LDA (VWN) predicts that Zr2TaIr [Cmmm] has a computed VBM–CBM gap of 0.0 eV.
PET-MAD-S 1.6 (machine-learned potential) gives NaBiSeTe [R3m] (remark: without LO-TO splitting) a highest Γ-point phonon frequency of 152 cm^-1.
r²SCAN predicts that Hf<sub>4</sub>W [I4/m] has a ΔE<sub>f</sub> of 0.1 eV atom⁻¹.
PBEsol predicts that Co2ZrGe2 [I4/mmm] (+1.6% biaxial strain in the (110) plane, other dimensions held) has a minimum optical phonon frequency ω<sub>min</sub> at the Γ point (imaginary modes negative) of 130.7 cm^-1.